Simulation summary

RPBE ΔSCF on r²SCAN+rVV10 geometries gives a surface Ni atom (bonded to 6 Si; 1.4 Å below the surface's top heavy atom; one of 4 alike) of NiSi(010) (clean surface, Pnma indexing, b = shortest axis) (remark: its lab check passed, but had no case like this; the thin slab distorts; the surface is metastable, as it has a lower form) a Ni 2p3/2 binding energy shift relative to the substrate peak of -0.24 eV.